Computed values

- Na₄WO₅ (space group No. 2): DFT-PBE crystallographic density Dx 4.75 g/cm3, energy above the lowest-energy combination of other phases -93 meV per atom
- rhombohedral barium titanium oxide: DFT-r2SCAN crystallographic density Dx 5.94 g/cm3, energy above the lowest-energy combination of other phases -40 meV per atom, cohesive energy per atom 6.44 eV per atom; vs expt.: BaTiO3 (perovskite, P4mm): density 6.02 g/cm³
- AlZrF₆ (space group No. 225): DFT-PBE crystallographic density Dx 3.10 g/cm3, energy above the lowest-energy combination of other phases 114 meV per atom, cohesive energy per atom 5.47 eV per atom
- Sc₂Co₂Pb (space group No. 127): DFT-r2SCAN crystallographic density Dx 7.72 g/cm3, energy above the lowest-energy combination of other phases 121 meV per atom, cohesive energy per atom 4.33 eV per atom, DOS(EF) 0.46 per eV per atom
- KBa₂Hf₂SbO₉ (space group No. 164): DFT-r2SCAN crystallographic density Dx 7.42 g/cm3, energy above the lowest-energy combination of other phases -20 meV per atom, cohesive energy per atom 6.10 eV per atom
- CsNaV₂O₆ (space group No. 139): DFT-r2SCAN crystallographic density Dx 3.15 g/cm3, energy above the lowest-energy combination of other phases 24 meV per atom, cohesive energy per atom 5.32 eV per atom
- trimolybdenum heptaantimonide (Mo₃Sb₇) (space group No. 229): DFT-r2SCAN crystallographic density Dx 8.51 g/cm3, energy above the lowest-energy combination of other phases 1 meV per atom, cohesive energy per atom 3.47 eV per atom, DOS(EF) 0.90 per eV per atom
- Mo₅P₃S₂ (space group No. 187): DFT-PBE crystallographic density Dx 7.26 g/cm3, energy above the lowest-energy combination of other phases 152 meV per atom, cohesive energy per atom 5.34 eV per atom, DOS(EF) 0.42 per eV per atom
- Fe3O2F5 (space group C2221): r2SCAN+U crystallographic density Dx 4.36 g/cm3
- RbBi2F7 (space group R-3m): DFT-r2SCAN crystallographic density Dx 6.00 g/cm3, cohesive energy per atom 3.82 eV per atom
- CsRbNb₂O₆ (space group No. 12): DFT-r2SCAN crystallographic density Dx 4.84 g/cm3, cohesive energy per atom 5.85 eV per atom
- sodium trifluoromanganate (NaMnF₃) (space group No. 74): DFT-r2SCAN crystallographic density Dx 3.46 g/cm3, energy above the lowest-energy combination of other phases 16 meV per atom, cohesive energy per atom 4.31 eV per atom; vs expt.: NaMnF3 (Pnma): density 3.508 g/cm³ (X-ray density)
- WMo2Se6 (space group P-62m): r2SCAN+D4 crystallographic density Dx 6.91 g/cm3, energy above the lowest-energy combination of other phases 24 meV per atom
- CsMnF₂ (space group No. 63): r2SCAN+U crystallographic density Dx 4.27 g/cm3, energy above the lowest-energy combination of other phases 439 meV per atom, DOS(EF) 0.17 per eV per atom
- EuGaSn (space group P63/mmc): DFT-r2SCAN crystallographic density Dx 7.06 g/cm3, energy above the lowest-energy combination of other phases -37 meV per atom, cohesive energy per atom 3.43 eV per atom, DOS(EF) 0.23 per eV per atom
- manganese(IV) oxide (MnO₂) (space group No. 60): DFT-r2SCAN crystallographic density Dx 5.32 g/cm3, energy above the lowest-energy combination of other phases 15 meV per atom, cohesive energy per atom 4.96 eV per atom; vs expt.: MnO2 (phase not stated): cohesive energy 1299.1 kJ/mol (298 K); MnO2 (pyrolusite, P42/mnm): density 5.08 g/cm³